hydrolysis of the Si–Cl bond in Si(SiH3)3–Cl (a cluster model of halogen-etched silicon) in aqueous solution, no further explicit solvent waters, etchant at 1 M, direct pathway, no adduct by LC-ωPBE-D3(BJ)/SMD//B3LYP-D4 (remark: this method missed its lab check; the change with temperature is unreliable) => log10 of the per-bond transition state theory rate in s⁻¹ at 80 °C in pure H2O -4.7, log10 of the per-bond transition state theory rate in s⁻¹ at 160 °C in pure H2O -2.2
water attack on cluster-modeled InAs (In(OH)2(H2O)-AsH2) with In-As bond rupture in aqueous solution, hydrolysis pathway, in pure water, 6 extra water molecules treated explicitly by PBE0-D3(BJ)/SMD//B3LYP-D4 (remark: this method missed its lab check; the change with temperature is unreliable; the metal has fewer neighbors than in many solids, so may react far more easily than its film; the metal may hold too few waters; ωB97M-V's barriers on metals are below measured ones) => log10 of the per-bond transition state theory rate in s⁻¹ at 80 °C in pure H2O -0.2, log10 of the per-bond transition state theory rate in s⁻¹ at 160 °C in pure H2O 1.4
cleavage of the Si–Si bond in the Si cluster model SiF3-SiH2F by HF in water, 3 additional explicit water molecules, 1 M etchant, associative mechanism by ωB97M-V/C-PCM//B3LYP-D4 (remark: this method missed its lab check; the change with temperature is unreliable) => log10 of the reaction rate per bond in 1/s from the Eyring equation at 80 °C with 1 M etchant -5.2
aqueous cleavage of the Si-O bond of Si(CH3)2-O in the ring Si(CH3)2O(SiH2O)3 (a cluster model of a low-k organosilicate) by HF with H3O⁺, direct mechanism with no adduct intermediate, 3 additional explicit waters, preformed etchant complex at 1 mol/L by PBE0-D3(BJ)/SMD//B3LYP-D4 (remark: this method missed its lab check; the change with temperature is unreliable) => log10 of the pseudo-first-order Eyring rate constant per bond in s⁻¹ at 80 °C and 1 mol/L preassociated etchant -2.5
Ti-O bond breaking by HCl(aq) in TiO2 modeled as a TiF3-OTi(OH)3 cluster, 1 M pre-complexed etchant, +3 explicit H2O, new metal-ligand bond forms first by LC-ωPBE-D3(BJ)/SMD//B3LYP-D4 (remark: this method missed its lab check; the metal has fewer neighbors than in many solids, so may react far more easily than its film; the metal may hold too few waters; ωB97M-V's barriers on metals are below measured ones; forms with a further bridge, which can be much lower, were left out) => log10 of the pseudo-first-order Eyring rate constant per bond in s⁻¹ at 25 °C and 1 mol/L preassociated etchant 1.9
Si–O bond cleavage in the silicon oxynitride cluster model Si(NH2)2(OH)-OSiH3 by H3PO4 together with H3O⁺ in aqueous solution, 3 more waters included explicitly, 1 mol dm⁻³ etchant with its components already associated, proceeds associatively by LC-ωPBE-D3(BJ)/SMD//B3LYP-D4 (remark: this method missed its lab check; the change with temperature is unreliable; probably overstates the barrier, as another protonated group would leave first) => log10 of the pseudo-first-order Eyring rate constant per bond in s⁻¹ at 80 °C and 1 mol/L preassociated etchant 5.6, log10 of the pseudo-first-order Eyring rate constant per bond in s⁻¹ at 160 °C and 1 mol/L preassociated etchant 6.7
Ti silicate Ti-O scission by OH⁻ (Ti(OSiH3)2(OH)-OSiH3 cluster, aqueous phase), 1 M etchant, +3 explicit H2O, hydrolytic cleavage by r2SCAN-D4/SMD//B3LYP-D4 (remark: this method missed its lab check; the change with temperature is unreliable; the metal has fewer neighbors than in many solids, so may react far more easily than its film; the metal may hold too few waters; ωB97M-V's barriers on metals are below measured ones; forms with a further bridge, which can be much lower, were left out) => log10 of the reaction rate per bond in 1/s from the Eyring equation at 80 °C with 1 M etchant 8.6
aqueous oxidation of the Si-Si bond of SiH-Si at a corner of a ten-atom cage cut from silicon and capped with H, as on a (111) face (a cluster model of silicon) by H2O2 with F⁻, extra explicit H2O: 3, etchant: 1 M and preassociated, oxidation: multistep by ωB97M-V/C-PCM//B3LYP-D4 (remark: this method missed its lab check; the change with temperature is unreliable) => log10 of the pseudo-first-order Eyring rate constant per bond in s⁻¹ at 80 °C and 1 mol/L preassociated etchant -3.5
aqueous cleavage of the Si-O bond of SiF-O at a corner of the prism Si6O9, on the edge between its two triangles, whose other corners bear H (a cluster model of SiO2) by water, model with 3 extra explicit waters, reacting associatively in pure water by ωB97M-V/C-PCM//B3LYP-D4 (remark: this method missed its lab check; the change with temperature is unreliable) => log10 of the per-bond transition state theory rate in s⁻¹ at 80 °C in pure H2O 1.7, log10 of the per-bond transition state theory rate in s⁻¹ at 160 °C in pure H2O 2.1
aqueous-phase acidic Si–F hydrolysis with H3O⁺ in a Si(SiH3)3–F cluster representing silicon after halogen etching, with 6 extra water molecules treated explicitly, 1 mol L⁻¹ etchant, direct pathway involving no adduct by ωB97M-V/C-PCM//B3LYP-D4 (remark: this method missed its lab check; the change with temperature is unreliable; probably too high, as the hydronium must stay beside the bond) => log10 of the reaction rate per bond in 1/s from the Eyring equation at 80 °C with 1 M etchant 0.2, log10 of the reaction rate per bond in 1/s from the Eyring equation at 160 °C with 1 M etchant 0.9
aqueous-phase Si–N bond cleavage of Si(OSiH3)(NH2)2–NHSiH3 (silicon oxynitride cluster) by HF alongside HCl, 3 more waters included explicitly, 1 mol dm⁻³ etchant with its components already associated, proceeds associatively by LC-ωPBE-D3(BJ)/SMD//B3LYP-D4 (remark: this method missed its lab check; the change with temperature is unreliable; probably overstates the barrier, as another protonated group would leave first; ωB97M-V's Si-N barriers are far below those from measured etch rates) => log10 of the pseudo-first-order Eyring rate constant per bond in s⁻¹ at 80 °C and 1 mol/L preassociated etchant 7.5
the aqueous cleavage of the Al-O bond of [Al(OH)3-OSi(OH)3]⁻ (a cluster model of a silicate of Al) by HCl, 3 further explicit waters, etchant at 1 mol/L, its parts already together, a path on which the metal first binds the new group by LC-ωPBE-D3(BJ)/SMD//B3LYP-D4 (remark: this method missed its lab check; the metal has fewer neighbors than in many solids, so may react far more easily than its film; the metal may hold too few waters; ωB97M-V's barriers on metals are below measured ones; forms with a further bridge, which can be much lower, were left out) => log10 of the pseudo-first-order Eyring rate constant per bond in s⁻¹ at 25 °C and 1 mol/L preassociated etchant 4.4
acid-mediated (H3O⁺) hydrolytic rupture of the Ge–O bond in the oxidized-SiGe model compound Ge(OH)3-OSiH3 in water, etchant 1 mol dm⁻³, 1 additional explicit solvent water, associative mechanism by r2SCAN-D4/SMD//B3LYP-D4 (remark: this method missed its lab check; the change with temperature is unreliable; with so few waters the barrier may be far off) => log10 of the reaction rate per bond in 1/s from the Eyring equation at 80 °C with 1 M etchant 2.9, log10 of the reaction rate per bond in 1/s from the Eyring equation at 160 °C with 1 M etchant 3.2
H3PO4-promoted hydrolysis by water of the Si-O bond of a Si(CH2CH2CF3)(CH3)2-OSiH3 model cluster (silylated oxide or low-k film), aqueous, with 3 extra water molecules treated explicitly, 1 mol L⁻¹ etchant, direct pathway involving no adduct by LC-ωPBE-D3(BJ)/SMD//B3LYP-D4 (remark: this method missed its lab check; the change with temperature is unreliable) => log10 of the reaction rate per bond in 1/s from the Eyring equation at 80 °C with 1 M etchant -4.3, log10 of the reaction rate per bond in 1/s from the Eyring equation at 160 °C with 1 M etchant -3.2
the aqueous cleavage of the Si-O bond of Si(OH)2-O in the ring Si(OH)2O(SiH2O)2 (a cluster model of strained SiO2) by H2F3⁻, 3 further explicit waters, etchant at 1 mol/L, associative path by PBE0-D3(BJ)/SMD//B3LYP-D4 (remark: this method missed its lab check; the change with temperature is unreliable) => log10 of the reaction rate per bond in 1/s from the Eyring equation at 80 °C with 1 M etchant 3.3
the aqueous oxidation of the Si-Si bond of SiF3-Si(GeH3)3 (a cluster model of SiGe) by peracetic acid, 3 further explicit waters, etchant at 1 mol/L, multistep oxidation by r2SCAN-D4/SMD//B3LYP-D4 (remark: this method missed its lab check; the change with temperature is unreliable) => log10 of the reaction rate per bond in 1/s from the Eyring equation at 80 °C with 1 M etchant 6.3
breaking of the germanium-germanium bond in GeH2(OH)-GeH3 (a molecular model of germanium) by the NH2O⁻ ion in water, 3 additional explicit water molecules, 1 M etchant, associative mechanism by LC-ωPBE-D3(BJ)/SMD//B3LYP-D4 (remark: this method missed its lab check; the change with temperature is unreliable; ωB97M-V's barriers for Ge and SiGe are far above those from measured etch rates) => log10 of the reaction rate per bond in 1/s from the Eyring equation at 80 °C with 1 M etchant -1.4
the aqueous cleavage of the Ge-Si bond of Ge(SiH3)2(OH)-SiH3 (a cluster model of SiGe) by F⁻ with NH4⁺, 3 further explicit waters, etchant at 1 mol/L, its parts already together, direct path with no adduct by LC-ωPBE-D3(BJ)/SMD//B3LYP-D4 (remark: this method missed its lab check; the change with temperature is unreliable; rough, as its top isn't a saddle; ωB97M-V's barriers for Ge and SiGe are far above those from measured etch rates) => log10 of the pseudo-first-order Eyring rate constant per bond in s⁻¹ at 80 °C and 1 mol/L preassociated etchant -12.7
Ga-As bond breaking by HCl(aq) in GaAs modeled as a Ga(OH)2(H2O)-AsH2 cluster, 1 M pre-complexed etchant, +3 explicit H2O, new metal-ligand bond forms first by DLPNO-CCSD(T)/CBS//B3LYP-D4 plus ωB97M-V/SMD solvation (remark: this method missed its lab check; the change with temperature is unreliable; the metal has fewer neighbors than in many solids, so may react far more easily than its film; the metal may hold too few waters; ωB97M-V's barriers on metals are below measured ones) => log10 of the pseudo-first-order Eyring rate constant per bond in s⁻¹ at 80 °C and 1 mol/L preassociated etchant -0.3
aqueous-phase H2O2 oxidation of the Si-Si bond in a SiF3-Si(SiH3)(GeH3)2 cluster representing SiGe, 3 more waters included explicitly, 1 mol dm⁻³ etchant, oxidation proceeds stepwise by LC-ωPBE-D3(BJ)/SMD//B3LYP-D4 (remark: this method missed its lab check; the change with temperature is unreliable) => log10 of the reaction rate per bond in 1/s from the Eyring equation at 80 °C with 1 M etchant -1.5
the aqueous cleavage of the Si-N bond of Si(NH2)(OH)2-N(SiH3)2 (a cluster model of silicon nitride) by two HF, 3 further explicit waters, etchant at 1 mol/L, its parts already together, associative path by ωB97M-V/C-PCM//B3LYP-D4 (remark: this method missed its lab check; the change with temperature is unreliable; probably overstates the barrier, as another protonated group would leave first; ωB97M-V's Si-N barriers are far below those from measured etch rates) => log10 of the pseudo-first-order Eyring rate constant per bond in s⁻¹ at 80 °C and 1 mol/L preassociated etchant 6.9
the aqueous cleavage of the Si-O bond of SiF3-OZr(OH)3 (a cluster model of a silicate of Zr) by HF with H3O⁺, 3 further explicit waters, etchant at 1 mol/L, its parts already together, associative path by LC-ωPBE-D3(BJ)/SMD//B3LYP-D4 (remark: this method missed its lab check; the change with temperature is unreliable; the metal has fewer neighbors than in many solids, so may react far more easily than its film; the metal may hold too few waters; forms with a further bridge, which can be much lower, were left out) => log10 of the pseudo-first-order Eyring rate constant per bond in s⁻¹ at 80 °C and 1 mol/L preassociated etchant 7.0
Ge-H bond cleavage in GeH(SiH3)2-H (SiGe cluster model) by aqueous NH2O⁻, with 3 extra water molecules treated explicitly, 1 mol L⁻¹ etchant, direct pathway involving no adduct by LC-ωPBE-D3(BJ)/SMD//B3LYP-D4 (remark: this method missed its lab check; the change with temperature is unreliable; ωB97M-V's barriers for Ge and SiGe are far above those from measured etch rates) => log10 of the reaction rate per bond in 1/s from the Eyring equation at 80 °C with 1 M etchant -7.6
F⁻-containing aqueous H2O2 oxidation of the Si-C bond of Si(OSiH3)2(OH)-CH3 (cluster model of a low-k dielectric organosilicate), extra explicit H2O: 3, etchant: 1 M and preassociated, oxidation: multistep by ωB97M-V/C-PCM//B3LYP-D4 (remark: this method missed its lab check; the change with temperature is unreliable; probably too high, as this functional overestimates saddles with a long O-O bond) => log10 of the pseudo-first-order Eyring rate constant per bond in s⁻¹ at 80 °C and 1 mol/L preassociated etchant -12.7